| formula | space group | case | functional | remark | result |
|---|---|---|---|---|---|
| Rh₂Te₃Zr | P2₁/m, No. 11 | - | r2SCAN+rVV10 | - | E_exf per unit area 29.0 meV Å⁻²; E_exf per atom 111 meV per atom; single-layer electronic density of states at the Fermi energy 0.58 per eV per atom; monolayer work function 4.66 eV; out-of-plane distance between a layer's outermost nuclei 3.86 Å |
| burpalite (CaF₂Na₂O₇Si₂Zr) | - | sodium-site vacancy, at (0.11, 0.07, 0.12) on a 4e lattice site | HSE | further charges may be stable | acceptor ionization energy (0/-) 1.01 eV; (0/-) acceptor level below the conduction band 5.72 eV |
| (0001)-oriented AgAlF₆Mg surface | P3̄1c, No. 163 | outermost layer a half layer of Ag, subsurface 3 F, from the bulk band edges | r²SCAN | - | EA 2.1 eV |
| monoclinic O₂Zr | - | gallium-hafnium pair (Ga_Zr–Hf_Zr) | HSE | - | net spin magnetic moment ms at defect charge 0 1 μB; net spin magnetic moment ms at defect charge -1 0 μB |